compound, symmetry, case, observed, functional, remark, result
Eu3B2O6, "R-3c, no. 167", "neutral point defect V_Eu, pure-element reservoirs, 44-atom supercell", -, SevenNet-0 (machine-learned potential), -, defect formation energy 1.45 eV
AcHO2, P21/m, "(100) surface, 8.7 Å film", -, r²SCAN, -, surface energy 0.55 J/m^2
ordered AlP0.8Sb0.2, "I-4, no. 82", -, -, HSE06, -, calculated max. energy gap near EF 2.046 eV; calculated E_gap (HOMO-LUMO) 2.046 eV
(010) Sn2Ni surface, "Pnma, no. 62", d_slab = 6.0 Å, -, HISS, doubtful, DOS within ~0.2 eV of EF 0.407 states/eV per atom
Sn2HfSiO8, "I-4m2, no. 119", -, -, r²SCAN, -, lattice constant a 6.706 angstrom; lattice parameter c 6.360 angstrom
Co3Si, "P63/mmc, no. 194", "point defect As_Co, substituted fraction x = 1/18", -, r²SCAN, -, DOS within ~0.4 eV of EF 1.005 states/eV per atom
(10-10) Al3RhMg3Si2 surface, "P-62m, no. 189", d_slab = 11.6 Å, -, PBEsol+DMFT, -, max. long-lived d moment (PM state) 0.000 μB; maximum short-time (τ = 0) d-shell moment 1.032 μB; mass enhancement m*/m 1.005
V2CS, "P63/mmc, no. 194", "point defect Zr_V, substituted fraction x = 1/16", -, WC, -, DOS within ~0.4 eV of EF 0.679 states/eV per atom
Mg3NbFe8, Cm, -, -, r2SCAN+rVV10, -, DOS within ~0.4 eV of EF 0.705 states/eV per atom; near-EF spin polarization -37.04 %; maximum local spin moment 2.635 μB
Ca2PtPd3Si4, P-4m2, "neutral Ca-on-Pd antisite (4-fold site), 40-atom cell", -, SCAN+rVV10, -, DOS within ~0.4 eV of EF 0.401 states/eV per atom
Fe2CoPd3, P4/mmm, "(110) surface, 3.7 Å film", -, PBEsol+DMFT, -, max. long-lived d moment (PM state) 2.953 μB; maximum short-time (τ = 0) d-shell moment 3.033 μB
(110) AuTa8 surface, "I4/mmm, no. 139", d_slab = 6.8 Å, -, PBEsol, -, surface energy 3.07 J/m^2
β-Ge3N4, -, "point defect Rh_Ge, substituted fraction x = 1/18", -, r²SCAN, "doubtful: differences from other cells or methods may come from unequal k-meshes, smearings or other settings", maximum local spin moment 0.425 μB
Ca4MgCdP2As2, Cm, -, -, r²SCAN, -, E_f -1.18 eV atom⁻¹
Nb, "Fd-3m, no. 227", -, -, HSE06, -, DOS within ~0.2 eV of EF 0.829 states/eV per atom
ordered W0.25Mo0.75C, "Pmn21, no. 31", -, -, HISS, -, DOS within ~0.4 eV of EF 0.130 states/eV per atom
(100) RhScLaSi2 surface, "I-4m2, no. 119", d_slab = 6.2 Å, -, r²SCAN, -, DOS within ~0.2 eV of EF 0.589 states/eV per atom
orthorhombic perovskite UNaO3, -, "point defect Cl_O (4-fold site), substituted fraction x = 1/24", -, r²SCAN, doubtful: it includes the strain energy of another functional's geometry, energy of substitution 3.34 eV
CdAuCs2O, "P21/m, no. 11", -, -, HSE06, doubtful: it includes the strain energy of another functional's geometry, E_f -0.61 eV atom⁻¹
V10Mo, C2/m, -, -, r²SCAN, -, DOS within ~0.4 eV of EF 1.442 states/eV per atom
BiIrS, "Pca21, no. 29", "point defect Pb_Bi, substituted fraction x = 1/8", -, r2SCAN+SOC, doubtful: it includes the strain energy of another functional's geometry, energy of substitution 0.44 eV
Sn3Au2, "P63/mmc, no. 194", -, -, PBEsol, -, DOS within ~0.2 eV of EF 0.437 states/eV per atom
GeS2, "I-42d, no. 122", "point defect Al_Ge, Al doping level: 10%", "undoped GeS2 (amorphous): optical gap 3.2 eV (298 K, approximate)", DD-RSH-CAM, "doubtful: the moment doesn't fit the electron count, so bands are partly filled on this k-mesh", calculated max. energy gap near EF 3.688 eV; calculated E_gap (HOMO-LUMO) 0.000 eV; cell spin magnetic moment 0.750 μB; maximum local spin moment 0.089 μB
Mg2BN2Br, -, "(010) film, about 10 Å thick, with Ga for the outermost B", -, HSE06, -, E_vac − E_VBM 5.69 eV
FeNiGe4, Cmmm, -, -, HSE06, -, net magnetization 0.18 μB/atom
InScO3, P63/mmc, "(11-20) surface, 6.9 Å film", -, PBEsol, -, mean distance to the closest neighbouring atom 2.021 angstrom; film thickness t from the outermost nuclear positions 5.259 angstrom; minimum distance between any two atoms 1.876 angstrom
InCuAg2S4, "I-4, no. 82", -, -, HSE06, -, calculated energy gap 0.00 eV
V6RhCu, Pm-3, -, -, BLYP, -, DOS within ~0.4 eV of EF 1.116 states/eV per atom
ZrV2MgO6, "R3, no. 146", "neutral point defect Vac_O (site 2 of 2), supercell size: 40 atoms", -, PBEsol, -, cell spin magnetic moment 16 μB; maximum local spin moment 1.583 μB
Y3Sc2, C2/c, "(001) surface, 12.4 Å film", -, HSE06, -, E_vac − EF 3.09 eV
Ni3PtSi5, "P3m1, no. 156", "point defect Ga_Si (site 5 of 5), substituted fraction x = 1/20", -, r²SCAN, -, "lattice constant a 3.758 angstrom; lattice parameter c 9.877 angstrom; ⟨dNN⟩ (dopant site, 4-fold coordination) 2.345 angstrom; ΔV/V (per-atom volumes) 0.552 %"
Z phase (CrNbN), -, -, "a = 3.037, c = 7.391 Å (Z-phase)", r²SCAN, -, lattice constant a 3.008 angstrom; lattice parameter c 7.365 angstrom